First-principles data

HfZrO4 (Pc), vacancy of O next to interstitial H, on the O site with 2 Hf + 2 Zr neighbours at a mean 2.19 Å, net spin 0 μB at charge -1 and 1 μB at charge -2, in a metastable form at charge -2 by r²SCAN (remark: one charge would lose its carrier to a band; such energies were too low in their lab check) → vertical photoionization energy (electron release from charge -2) 0.71 eV
InGaZnO4 (P2/m), Hf on In's site next to W on In's site, with its cations ordered, on the In site with 6 O neighbours at a mean 2.19 Å and the In site with 6 O neighbours at a mean 2.19 Å, net spin 1 μB at charge +3 and 2 μB at charge +2, in a metastable form at charge +3 by r²SCAN (remark: the pair isn't bound at some charges; such energies were too low in their lab check) → vertical photoionization energy (electron release from charge +2) 1.16 eV, vertical emission energy if radiative (hole capture at charge +2) 0.63 eV